CuAu-I ordered InGaAs2 (space group P-4m2), C-on-As substitution next to a Te-on-As substitution, compositionally ordered alloy by HSE06 → complex binding energy (positive means attraction) for Fermi level at the valence band maximum 0.38 eV, complex binding energy (positive means attraction) for Fermi level in the middle of the gap 0.38 eV, complex binding energy (positive means attraction) for Fermi level at the conduction band minimum 0.38 eV, complex binding energy (positive means attraction) for neutral pair from neutral constituents 1.00 eV
zinc-blende ZnSe (space group F-43m), N on Se's site next to interstitial H by r2SCAN → complex binding energy (positive means attraction) for N(Se)^-1 + H(i)^+1 ⇌ (N(Se)-H(i))^0 2.08 eV
m-hafnium oxide, Ba-on-Hf substitution next to a Sc-on-Hf substitution by PBE0 → complex binding energy (positive means attraction) for Ba(Hf)^-2 + Sc(Hf)^-1 ⇌ (Ba(Hf)-Sc(Hf))^-3 -0.21 eV
β-Si3N4 (space group P63/m), Ge on Si's site next to O on N's site by HSE06 (remark: the host may rearrange around O_N(-1)) → complex binding energy (positive means attraction) for Ge(Si)^0 + O(N)^-1 ⇌ (Ge(Si)-O(N))^-1 2.01 eV
low quartz (silica), C-on-O substitution next to a Zr-on-Si substitution by r2SCAN (remark: C_O–Zr_Si(-1) has rearranged away from the named sites) → complex binding energy (positive means attraction) for C(O)^-1 + Zr(Si)^0 ⇌ (C(O)-Zr(Si))^-1 0.49 eV
wurtzite gallium nitride (space group P6_3mc), C-on-Ga substitution next to a Mn-on-Ga substitution by HSE06 → complex binding energy (positive means attraction) for Fermi level at the valence band maximum 0.10 eV, complex binding energy (positive means attraction) for Fermi level in the middle of the gap 0.81 eV, complex binding energy (positive means attraction) for Fermi level at the conduction band minimum 0.81 eV, complex binding energy (positive means attraction) for neutral pair from neutral constituents 2.41 eV
baddeleyite (zirconia), C-on-O substitution next to a Sr-on-Zr substitution by HSE06 (remark: C_O–Sr_Zr(+4) is lower with its parts further apart; the host may rearrange around C_O–Sr_Zr(+4); C_O–Sr_Zr(+4) may not be converged; C_O(+6) may not be converged) → complex binding energy (positive means attraction) for C(O)^+6 + Sr(Zr)^-2 ⇌ (C(O)-Sr(Zr))^+4 2.77 eV
HfZrO4 (HZO) (space group Pc), W-on-Hf substitution next to an Y-on-Zr substitution, compositionally ordered alloy by r2SCAN (remark: some electrons of W_Hf–Y_Zr(-7) may be the host's own; W_Hf–Y_Zr(-7) may not be converged; some electrons of W_Hf(-6) may be the host's own; W_Hf(-6) may not be converged; the host may rearrange around W_Hf(-6)) → complex binding energy (positive means attraction) for W(Hf)^-6 + Y(Zr)^-1 ⇌ (W(Hf)-Y(Zr))^-7 -0.31 eV
α-quartz germanium dioxide, oxygen divacancy by PBE0 (remark: v_O–v_O(+4) may not be converged) → complex binding energy (positive means attraction) for V(O)^+2 + V(O)^+2 ⇌ (V(O)-V(O))^+4 0.07 eV
monoclinic gallium oxide, Hf-on-Ga substitution next to a N-on-O substitution by r2SCAN → complex binding energy (positive means attraction) for Hf(Ga)^+1 + N(O)^+2 ⇌ (Hf(Ga)-N(O))^+3 -0.90 eV, complex binding energy (positive means attraction) for Hf(Ga)^+1 + N(O)^+1 ⇌ (Hf(Ga)-N(O))^+2 -0.61 eV, complex binding energy (positive means attraction) for Hf(Ga)^+1 + N(O)^0 ⇌ (Hf(Ga)-N(O))^+1 -0.35 eV, complex binding energy (positive means attraction) for Hf(Ga)^+1 + N(O)^-1 ⇌ (Hf(Ga)-N(O))^0 0.42 eV
4H-silicon carbide (space group P6_3mc), Mg-on-Si substitution next to a C interstitial by r2SCAN (remark: Mg_Si–C_i can rearrange into a lower defect) → complex binding energy (positive means attraction) for Mg(Si)^-1 + C(i)^+2 ⇌ (Mg(Si)-C(i))^+1 2.13 eV, complex binding energy (positive means attraction) for Mg(Si)^-1 + C(i)^+1 ⇌ (Mg(Si)-C(i))^0 2.46 eV, complex binding energy (positive means attraction) for Mg(Si)^-2 + C(i)^+1 ⇌ (Mg(Si)-C(i))^-1 1.82 eV, complex binding energy (positive means attraction) for Mg(Si)^-2 + C(i)^0 ⇌ (Mg(Si)-C(i))^-2 0.84 eV
rock-salt magnesium oxide, Ga-on-Mg substitution next to a Ti-on-Mg substitution by PBE0 → complex binding energy (positive means attraction) for Ga(Mg)^+1 + Ti(Mg)^+2 ⇌ (Ga(Mg)-Ti(Mg))^+3 -0.87 eV, complex binding energy (positive means attraction) for Ga(Mg)^+1 + Ti(Mg)^+1 ⇌ (Ga(Mg)-Ti(Mg))^+2 -0.41 eV, complex binding energy (positive means attraction) for Ga(Mg)^+1 + Ti(Mg)^0 ⇌ (Ga(Mg)-Ti(Mg))^+1 -0.01 eV, complex binding energy (positive means attraction) for Ga(Mg)^-1 + Ti(Mg)^0 ⇌ (Ga(Mg)-Ti(Mg))^-1 0.23 eV
α-alumina (space group R-3c), Ge-on-Al substitution next to a Ti-on-Al substitution by PBE0 → complex binding energy (positive means attraction) for Ge(Al)^+1 + Ti(Al)^+1 ⇌ (Ge(Al)-Ti(Al))^+2 -0.37 eV, complex binding energy (positive means attraction) for Ge(Al)^+1 + Ti(Al)^0 ⇌ (Ge(Al)-Ti(Al))^+1 0.08 eV, complex binding energy (positive means attraction) for Ge(Al)^-1 + Ti(Al)^0 ⇌ (Ge(Al)-Ti(Al))^-1 0.17 eV, complex binding energy (positive means attraction) for Ge(Al)^-1 + Ti(Al)^-1 ⇌ (Ge(Al)-Ti(Al))^-2 -0.29 eV
fluorite calcium fluoride, Y-on-Ca substitution next to H in an interstitial position by r2SCAN (remark: Y_Ca–H_i(+2) is lower with its parts further apart) → complex binding energy (positive means attraction) for Y(Ca)^+1 + H(i)^+1 ⇌ (Y(Ca)-H(i))^+2 -0.61 eV
wurtzite AlN (space group P63mc), Hf on Al's site next to Si on Al's site by PBE0 → complex binding energy (positive means attraction) for Hf(Al)^+1 + Si(Al)^+1 ⇌ (Hf(Al)-Si(Al))^+2 -0.50 eV, complex binding energy (positive means attraction) for Hf(Al)^0 + Si(Al)^+1 ⇌ (Hf(Al)-Si(Al))^+1 0.12 eV, complex binding energy (positive means attraction) for Hf(Al)^-1 + Si(Al)^+1 ⇌ (Hf(Al)-Si(Al))^0 0.92 eV
c-boron nitride, O-on-N substitution next to H in an interstitial position by r2SCAN → complex binding energy (positive means attraction) for O(N)^+1 + H(i)^+1 ⇌ (O(N)-H(i))^+2 -0.63 eV, complex binding energy (positive means attraction) for O(N)^+1 + H(i)^-1 ⇌ (O(N)-H(i))^0 2.20 eV